Simulation summary

* cubic Ni₂GeSe₄ [Fd3̄m, cubic]: r²SCAN D(E) averaged from about 0.4 eV below to about 0.4 eV above EF 0.660 states/eV per atom, elastic stiffness constant C11 78.62 GPa, elastic stiffness constant C12 77.81 GPa, elastic stiffness constant C44 32.86 GPa
* AgSnZnMnSe4 [C2], spins parallel: r²SCAN D(E) averaged from about 0.4 eV below to about 0.4 eV above EF 0.179 states/eV per atom, spin polarisation in the vicinity of the Fermi level -38.83 %, largest on-site spin moment 4.199 μ_B
* monoclinic ordered Sn₂ZnS₁.₅Se₁.₅ [C2/m, monoclinic], external pressure of 1.5 GPa: AM05 D(E) averaged from about 0.4 eV below to about 0.4 eV above EF 0.112 states/eV per atom
* Ni6InGaN [P4/nmm]: r²SCAN D(E) averaged from about 0.4 eV below to about 0.4 eV above EF 0.587 states/eV per atom, configurational energy (F4̄3m ordering taken as zero) -18.43 meV/atom